When the Sr-N pair (Sr_Zr–N_O) in monoclinic ZrO₂ (charge +2, spin 1/2, on the O site with 3 Zr at a mean 2.09 Å, about C1 symmetry, nucleus: Zr with 6 O at 2.07 to 2.20 Å and 1 N at 2.41 Å, 2.41 Å from the atom with the most spin) is calculated with PBEsol on HSE06 geometries, the ⁹¹Zr quadrupole coupling constant C_Q is -44.5 MHz and the N↑ − N↓ in the atom's Voronoi cell is -0.001 electrons.